Calculated properties

According to r²SCAN, La₃TeO₉B (P6₃, no. 173) has an elastic constant (C11) of 172 GPa, an elastic constant (C12) of 80.1 GPa, an elastic constant (C13) of 85.4 GPa, an elastic constant (C33) of 169 GPa and an elastic constant (C44) of 54.8 GPa.

According to r2SCAN+rVV10 and r2SCAN, orthorhombic Ga2Se3 (Imm2) has an elastic constant (C44) of 30.1 GPa, an elastic constant (C55) of 29.5 GPa and an elastic constant (C66) of 11.1 GPa.

According to r2SCAN+U and HSE06, LiTiP2O7 (P21) has an elastic constant (C11) of 141 GPa, an elastic constant (C12) of 47.6 GPa, an elastic constant (C13) of 46.9 GPa, an elastic constant (C22) of 118 GPa, an elastic constant (C23) of 58.6 GPa and an elastic constant (C33) of 123 GPa.

According to r²SCAN, CuGaO2 (Pna21) has an elastic constant (C11) of 86.5 GPa, an elastic constant (C12) of 63.7 GPa, an elastic constant (C13) of 22.3 GPa, an elastic constant (C22) of 255 GPa, an elastic constant (C23) of 50.5 GPa and an elastic constant (C33) of 93.7 GPa.

According to r2SCAN+rVV10 and r2SCAN, La5GaTe8 (I-4) has an elastic constant (C16) of 1.9 GPa.

According to r²SCAN, GaZnAgS₃ (Cm, no. 8) has an elastic constant (C11) of 120 GPa, an elastic constant (C12) of 41.0 GPa, an elastic constant (C13) of 56.2 GPa, an elastic constant (C22) of 110 GPa, an elastic constant (C23) of 53.8 GPa and an elastic constant (C33) of 112 GPa.

According to r²SCAN, Li₂O₂ (P6̄2m, no. 189) has an elastic constant (C11) of 181 GPa, an elastic constant (C12) of 50.2 GPa, an elastic constant (C13) of 5.9 GPa, an elastic constant (C33) of 256 GPa and an elastic constant (C44) of 20.5 GPa.

According to r²SCAN, MoO₃ (Pna2₁, no. 33) has an elastic constant (C44) of 58.5 GPa, an elastic constant (C55) of 41.1 GPa and an elastic constant (C66) of 28.2 GPa.

At the r2SCAN+rVV10 and r2SCAN level, ordered Mg₀.₂Cd₀.₈S (R3m, no. 160) shows an elastic constant (C11) of 90.7 GPa, an elastic constant (C12) of 50.9 GPa, an elastic constant (C13) of 45.6 GPa, an elastic constant (C33) of 97.4 GPa, an elastic constant (C44) of 14.3 GPa and an elastic constant (C14) of -7.8 GPa.

At the r²SCAN level, BeSnAsP (I212121) shows an elastic constant (C44) of 61.6 GPa, an elastic constant (C55) of 61.4 GPa and an elastic constant (C66) of 64.7 GPa.

According to r²SCAN, Nb₂TiZnO₈ (P2, no. 3) has an elastic constant (C44) of 52.6 GPa, an elastic constant (C55) of 90.0 GPa, an elastic constant (C66) of 40.3 GPa, an elastic constant (C15) of 1.1 GPa, an elastic constant (C25) of -11.2 GPa and an elastic constant (C35) of 0.6 GPa.

At the r2SCAN and HSE06 level, GaFeLa₃S₇ (P6₃, no. 173) shows an elastic constant (C11) of 101 GPa, an elastic constant (C12) of 43.3 GPa, an elastic constant (C13) of 47.7 GPa, an elastic constant (C33) of 65.5 GPa and an elastic constant (C44) of 33.3 GPa.

At the r²SCAN level, ordered Cd₀.₅Zn₀.₅SiAs₂ (I4̄, no. 82) shows an elastic constant (C16) of 0.1 GPa.

At the r²SCAN level, BeKPO₄ (Pna2₁, no. 33) shows an elastic constant (C44) of 53.6 GPa, an elastic constant (C55) of 30.4 GPa and an elastic constant (C66) of 50.3 GPa.

At the r²SCAN level, SrBiO₅N (Cm, no. 8) shows an elastic constant (C11) of 116 GPa, an elastic constant (C12) of 26.5 GPa, an elastic constant (C13) of 23.0 GPa, an elastic constant (C22) of 62.0 GPa, an elastic constant (C23) of 33.7 GPa and an elastic constant (C33) of 99.5 GPa.

According to r²SCAN, KLaSiC₄N₈ (P2₁2₁2, no. 18) has an elastic constant (C11) of 51.3 GPa, an elastic constant (C12) of 66.0 GPa, an elastic constant (C13) of 17.6 GPa, an elastic constant (C22) of 135 GPa, an elastic constant (C23) of 33.6 GPa and an elastic constant (C33) of 77.9 GPa.

At the r2SCAN+rVV10 and r2SCAN level, La₂BaS₄ (I4̄2d, no. 122) shows an elastic constant (C11) of 125 GPa, an elastic constant (C12) of 40.6 GPa, an elastic constant (C13) of 33.7 GPa, an elastic constant (C33) of 132 GPa, an elastic constant (C44) of 31.8 GPa and an elastic constant (C66) of 25.0 GPa.

At the r²SCAN level, ZnNa₂Si₂O₆ (Fdd2, no. 43) shows an elastic constant (C11) of 109 GPa, an elastic constant (C12) of 42.5 GPa, an elastic constant (C13) of 49.4 GPa, an elastic constant (C22) of 110 GPa, an elastic constant (C23) of 46.5 GPa and an elastic constant (C33) of 72.7 GPa.

At the r2SCAN+U and HSE06 level, SnFeLaCaO₆ (Pc, no. 7) shows an elastic constant (C11) of 281 GPa, an elastic constant (C12) of 124 GPa, an elastic constant (C13) of 123 GPa, an elastic constant (C22) of 267 GPa, an elastic constant (C23) of 116 GPa and an elastic constant (C33) of 271 GPa.

According to r²SCAN, ordered Mg₀.₇₅Hg₀.₂₅S (Pmn2₁, no. 31) has an elastic constant (C11) of 86.4 GPa, an elastic constant (C12) of 49.1 GPa, an elastic constant (C13) of 42.4 GPa, an elastic constant (C22) of 86.0 GPa, an elastic constant (C23) of 42.4 GPa and an elastic constant (C33) of 94.5 GPa.

At the r²SCAN level, MgBiO₂F (P4mm, no. 99) shows an elastic constant (C11) of 170 GPa, an elastic constant (C12) of 88.2 GPa, an elastic constant (C13) of 39.5 GPa, an elastic constant (C33) of 50.3 GPa, an elastic constant (C44) of 22.2 GPa and an elastic constant (C66) of 97.7 GPa.

At the r²SCAN level, La₆Ge₂RuS₁₄ (P3, no. 143) shows an elastic constant (C11) of 111 GPa, an elastic constant (C12) of 38.9 GPa, an elastic constant (C13) of 43.9 GPa, an elastic constant (C33) of 88.5 GPa, an elastic constant (C44) of 35.6 GPa and an elastic constant (C14) of -0.5 GPa.

According to r2SCAN+U and HSE06, WYO₄ (C2, no. 5) has an elastic constant (C44) of 61.6 GPa, an elastic constant (C55) of 90.6 GPa, an elastic constant (C66) of 73.7 GPa, an elastic constant (C15) of -4.1 GPa, an elastic constant (C25) of -9.9 GPa and an elastic constant (C35) of -17.2 GPa.

At the r²SCAN level, Bi₄La₂O₉ (C2, no. 5) shows an elastic constant (C46) of 5.8 GPa.

At the r²SCAN level, LaMg2NbN4 (Pmn21) shows an elastic constant (C11) of 197 GPa, an elastic constant (C12) of 110 GPa, an elastic constant (C13) of 107 GPa, an elastic constant (C22) of 131 GPa, an elastic constant (C23) of 74.7 GPa and an elastic constant (C33) of 165 GPa.

According to r2SCAN+rVV10 and r2SCAN, ZnBa₂Te₂F₂ (P4̄m2, no. 115) has an elastic constant (C11) of 93.0 GPa, an elastic constant (C12) of 24.4 GPa, an elastic constant (C13) of 37.4 GPa, an elastic constant (C33) of 50.1 GPa, an elastic constant (C44) of 33.3 GPa and an elastic constant (C66) of 24.4 GPa.

According to r2SCAN+rVV10 and r2SCAN, Ta₂FeS₆ (Cm, no. 8) has an elastic constant (C44) of 9.7 GPa, an elastic constant (C55) of 12.6 GPa, an elastic constant (C66) of 60.6 GPa, an elastic constant (C15) of -2.1 GPa, an elastic constant (C25) of 2.5 GPa and an elastic constant (C35) of 0.1 GPa.

At the r²SCAN level, Ti₂ZrPb₃O₉ (Cm, no. 8) shows an elastic constant (C46) of 6.8 GPa.

According to r2SCAN+rVV10 and r2SCAN, WOCl₄ (I4, no. 79) has an elastic constant (C11) of 18.0 GPa, an elastic constant (C12) of 9.9 GPa, an elastic constant (C13) of 8.3 GPa, an elastic constant (C33) of 75.9 GPa, an elastic constant (C44) of 11.0 GPa and an elastic constant (C66) of 14.4 GPa.

At the r²SCAN level, VCu₃Te₃S (R3m, no. 160) shows an elastic constant (C11) of 75.7 GPa, an elastic constant (C12) of 25.9 GPa, an elastic constant (C13) of 20.6 GPa, an elastic constant (C33) of 59.5 GPa, an elastic constant (C44) of 21.3 GPa and an elastic constant (C14) of 0.7 GPa.

According to r2SCAN+rVV10 and r2SCAN, ordered CdTe₀.₅S₀.₅ (R3m, no. 160) has an elastic constant (C11) of 74.3 GPa, an elastic constant (C12) of 38.8 GPa, an elastic constant (C13) of 35.9 GPa, an elastic constant (C33) of 81.6 GPa, an elastic constant (C44) of 11.6 GPa and an elastic constant (C14) of -6.2 GPa.

At the r²SCAN level, AlTaO4 (Pnc2) shows an elastic constant (C11) of 415 GPa, an elastic constant (C12) of 170 GPa, an elastic constant (C13) of 106 GPa, an elastic constant (C22) of 391 GPa, an elastic constant (C23) of 181 GPa and an elastic constant (C33) of 326 GPa.